Computed values

According to r2SCAN with HSE06 band edges + a polaron self-interaction correction, a Sc(Si) center in orthorhombic Si2CN4 (silicon carbodiimide nitride) in No. 41 (remark: less sure for a partly filled d or f shell; the host's gap may be too narrow; this method missed its lab check) has a charge-state transition level (0/-1) referenced to the VBM of 1.35 eV and a charge-state transition level (0/-1) under the CBM of 4.42 eV.